At the r2SCAN level, AsBeCaH (P3m1, #156) (with the lattice vectors of CaBePH) shows a mean electron effective mass of 0.54 m_e.
According to HSE06, BiLi9Sb2 (Immm, #71) (remark: doubtful) has a mean electron effective mass of 0.34 m_e.